Simulation summary

We ran PBEsol on intermetallic CrRhNi<sub>2</sub> (F222, #22) (-2.4% equibiaxial strain in (001)) (remark: doubtful: it relaxed to a cell whose proportions differ from the given one's by over 8%) and found that its density of states within about 0.4 eV of the Fermi level is 1.187 states/eV per atom, its largest spin moment on one atom is 1.305 μB and its mean in-plane stress, positive in tension is -9.693 GPa.
We ran BEEF-vdW on BaV<sub>3</sub>O<sub>8</sub> (barium vanadium oxide) (C2/m, #12) (+2% equibiaxial strain in (001)) (remark: doubtful: the average over energy may be far from the value at the Fermi level itself, and can even change the other way) and found that its density of states within about 0.4 eV of the Fermi level is 0.278 states/eV per atom.
When MnFe2Si (P4/mmm) (spins up-up-down) is calculated with PBEsol, the density of states within about 0.4 eV of the Fermi level is 0.861 states/eV per atom, the spin polarisation near the Fermi level is 23.01 %, the largest spin moment on one atom is 2.582 μB and the energy relative to the parallel start is 97.56 meV per Mn atom.
When GePb<sub>8</sub>C<sub>3</sub> (P3m1, #156) is calculated with MS2, the density of states within about 0.4 eV of the Fermi level is 0.423 states/eV per atom.
When V3ZrS8 (R-3m) (on the lattice of Hf3ZrS8) is calculated with mTASK, the density of states within about 0.4 eV of the Fermi level is 0.559 states/eV per atom, the spin polarisation near the Fermi level is 90.96 % and the largest spin moment on one atom is 1.786 μB.
We ran HSE06 on SrCaCuO<sub>2</sub>F<sub>2</sub> (Cmcm, #63) (fixed SrPbCuO<sub>2</sub>F<sub>2</sub> cell) and found that its density of states within about 0.4 eV of the Fermi level is 0.087 states/eV per atom.
When TiMoSiC<sub>3</sub> (P3m1, #156) is calculated with r2SCAN, the density of states within about 0.4 eV of the Fermi level is 0.208 states/eV per atom.
We ran LDA on intermetallic Sc<sub>2</sub>Ti<sub>2</sub>Ni<sub>7</sub>Pd<sub>5</sub> (I-42m, #121) (+3% equibiaxial strain in (001)) and found that its density of states within about 0.4 eV of the Fermi level is 0.807 states/eV per atom.